Relaxed structures from a DFT study of Re on Zr's site in free-standing monolayer 1T-ZrSe2

They can include metastable forms and reference structures, such as a clean host or a free molecule. Learned potentials proposed many of the starting structures, and made any amorphous part.

A slab (ReSe72Zr35, charge +1, net moment 2 μB), relaxed in HSE06:
108
Lattice="22.7534 0 0 -11.3767 19.705 0 0 0 19" pbc="T T F"
Se 5.658 1.086 7.94
Se 9.471 1.092 7.938
Se 13.279 1.093 7.937
Se 17.092 1.087 7.936
Se 0.001 4.36 7.936
Se 3.77 4.36 7.938
Se 7.576 4.376 7.936
Se 11.376 4.379 7.937
Se 15.175 4.376 7.934
Se 18.983 4.361 7.936
Se -1.892 7.654 7.937
Se 1.891 7.653 7.937
Se 5.68 7.659 7.938
Se 9.478 7.665 7.937
Se 13.273 7.665 7.937
Se 17.071 7.66 7.937
Se -3.793 10.949 7.936
Se 0 10.945 7.934
Se 3.792 10.948 7.935
Se 7.585 10.957 7.938
Se 11.376 10.957 7.937
Se 15.167 10.957 7.939
Se -5.697 14.243 7.939
Se -1.9 14.235 7.935
Se 1.899 14.234 7.934
Se 5.695 14.242 7.938
Se 9.487 14.261 7.939
Se 13.265 14.262 7.941
Se -7.604 17.527 7.94
Se -3.806 17.518 7.939
Se -0.001 17.517 7.936
Se 3.804 17.517 7.938
Se 7.603 17.526 7.936
Se 1.795 1.038 7.959
Se 20.958 1.038 7.958
Se 11.377 17.631 7.96
Re 0.001 -0.001 9.501
Zr 3.744 -0.001 9.504
Zr 7.568 0 9.5
Zr 11.377 0 9.497
Zr 15.186 0.002 9.497
Zr 19.009 0.001 9.5
Zr -1.873 3.244 9.501
Zr 1.87 3.244 9.502
Zr 5.673 3.275 9.494
Zr 9.475 3.282 9.496
Zr 13.276 3.281 9.497
Zr 17.077 3.278 9.488
Zr -3.785 6.553 9.497
Zr 0.001 6.553 9.503
Zr 3.784 6.553 9.498
Zr 7.58 6.565 9.496
Zr 11.376 6.568 9.498
Zr 15.173 6.566 9.497
Zr -1.896 9.847 9.498
Zr 1.896 9.848 9.498
Zr -5.688 9.852 9.497
Zr 5.689 9.853 9.498
Zr 9.48 9.857 9.497
Zr 13.272 9.858 9.497
Zr -3.796 13.139 9.498
Zr 0.001 13.137 9.494
Zr 3.797 13.14 9.498
Zr -7.591 13.151 9.501
Zr 7.594 13.152 9.498
Zr 11.376 13.153 9.495
Zr -5.701 16.429 9.509
Zr -1.9 16.424 9.498
Zr 1.901 16.424 9.498
Zr 5.703 16.43 9.504
Zr -9.503 16.459 9.504
Zr 9.504 16.463 9.503
Se 0.001 2.074 11.043
Se -9.581 18.667 11.047
Se 9.581 18.667 11.044
Se 3.776 2.18 11.065
Se 7.575 2.188 11.059
Se 11.378 2.189 11.058
Se 15.181 2.188 11.057
Se 18.978 2.179 11.061
Se -1.889 5.445 11.059
Se 1.89 5.447 11.061
Se 5.683 5.464 11.059
Se 9.478 5.471 11.059
Se 13.276 5.471 11.059
Se 17.072 5.463 11.057
Se -3.79 8.749 11.057
Se 0.001 8.75 11.059
Se 3.792 8.749 11.057
Se 7.585 8.757 11.059
Se 11.377 8.759 11.06
Se 15.17 8.756 11.059
Se -5.693 12.045 11.058
Se -1.896 12.04 11.057
Se 1.898 12.04 11.057
Se 5.695 12.046 11.058
Se 13.269 12.049 11.06
Se 9.485 12.05 11.059
Se -7.603 15.343 11.064
Se -3.797 15.328 11.061
Se 0.001 15.326 11.057
Se 3.8 15.329 11.06
Se 7.605 15.344 11.062
Se 11.377 15.343 11.066
Se -5.713 18.618 11.063
Se -1.902 18.612 11.058
Se 1.905 18.612 11.057
Se 5.716 18.618 11.059
